First-principles data

Compound & Symmetry & Functional & V/N [Å^3/atom] \\
\hline
ordered LiSn$_{0.5}$Ge$_{0.5}$S$_{2}$ & Cm & LAK & 22.5 \\